Computed values

Crystal  Symmetry  Theory  Largest atomic moment [μB]  Magnetisation [T]  Size of the spin polarisation at Fermi level [%]  Lead of parallel spins over the best other order [meV per magnetic atom]
U2Mo3Si4  P21/c  GGA-PBEsol  1.29  0.24  35  5